formula	space group	method	remark	magnetization M [μB/atom]
CsSc6Te8	P-3	r2SCAN meta-GGA	-	0.1
Nd3BeAlS7	P63mc	r2SCAN meta-GGA	4f moments left out	0.0
BaSr2Sc6Zr6Sb6S3	Pmmn	r2SCAN meta-GGA	-	0.0
MgRhIn	F-43m	DFT (PBEsol)	-	0.0
ScCu24Al7	Fm-3m	r2SCAN meta-GGA	-	0.0
RbLi2Te	R3m	r²SCAN+rVV10	-	0.0
Nd9Pt26B10	I4/mmm	r2SCAN meta-GGA	4f moments left out	0.0
Mn5Ga2Ge	P4/mmm	r2SCAN meta-GGA	-	0.0
Cd2I2BrCl	Cmc21	HSE06 hybrid DFT	-	0.0
MnFeSi	P3m1	r2SCAN meta-GGA	the magnetic order is undecided	0.3
Mo3Ni3C	Fd-3m	r2SCAN meta-GGA	the magnetic order is undecided	0.1
NiCu6Zn8	Pm-3m	r2SCAN meta-GGA	-	0.0